DFT results

Compound & Symmetry & System & Method & Result & observed \\
\hline
lead mercury oxide (PbHgO$_{2}$) & R$\bar{3}$m & lattice parameters set to BaHgO$_{2}$ values & PBEsol & ⟨d$_{NN}$⟩ 2.158 Å; average of the 6 shortest interatomic distances from the Pb site 2.672 Å & - \\
zincblende GaP & F$\bar{4}$3m & (001) biaxial strain, ε = +1.2% & PBE0@PBE & calculated bandgap energy 2.69 eV & unstrained GaP (sphalerite, F-43m): band gap = 2.24 eV (298 K) \\
NaPCO & R3m & - & LDA & V/N 18.5 Å3/atom & - \\
zincblende GaAs & F$\bar{4}$3m & (001) biaxial strain, ε = +1.2% & PET-MAD-S 1.6 (machine-learned potential) & E$_{strained}$ − E$_{unstrained}$ 1.983 meV/atom; average in-plane normal stress (+ tensile, − compressive) 1.181 GPa & - \\